{"formula": "Y3ZnAl3Sn2", "sg": "P-62m, hexagonal", "xc": "DFT-r2SCAN", "remark": "metallic, and in good metals electrons carry most of the heat", "B/G ratio": 1.68, "compressional wave velocity [km s⁻¹]": 5.02, "shear sound velocity [km s⁻¹]": 2.90, "mean sound velocity vm [km s⁻¹]": 3.21, "Debye temperature TD [K]": 341, "minimum lattice thermal conductivity [W m⁻¹ K⁻¹]": 0.76}
{"formula": "BaCa2As2", "sg": "P-3m1, trigonal", "xc": "r²SCAN+rVV10", "B/G ratio": 1.73, "compressional wave velocity [km s⁻¹]": 4.35, "shear sound velocity [km s⁻¹]": 2.48, "mean sound velocity vm [km s⁻¹]": 2.76, "Debye temperature TD [K]": 257, "minimum lattice thermal conductivity [W m⁻¹ K⁻¹]": 0.51}
{"formula": "La4Rh3Cu", "sg": "Pmm2, orthorhombic", "xc": "DFT-r2SCAN", "remark": "metallic, and in good metals electrons carry most of the heat", "B/G ratio": 4.62, "compressional wave velocity [km s⁻¹]": 3.36, "shear sound velocity [km s⁻¹]": 1.38, "mean sound velocity vm [km s⁻¹]": 1.56, "Debye temperature TD [K]": 161, "minimum lattice thermal conductivity [W m⁻¹ K⁻¹]": 0.41}
{"formula": "Sn3BiAs4", "sg": "Cmmm", "xc": "r²SCAN+rVV10", "remark": "metallic, and in good metals electrons carry most of the heat", "B/G ratio": 1.87, "compressional wave velocity [km s⁻¹]": 4.13, "shear sound velocity [km s⁻¹]": 2.31, "mean sound velocity vm [km s⁻¹]": 2.57, "Debye temperature TD [K]": 264, "minimum lattice thermal conductivity [W m⁻¹ K⁻¹]": 0.58}